r²SCAN predicts that Mg2Ta2O7 (#12) has a hole effective mass (harmonic mean over directions) of 1.567 m₀.
PET-OMat-S (machine-learned potential) predicts that EuCa6 (R-3) has a ΔEf of 0.02 eV/atom.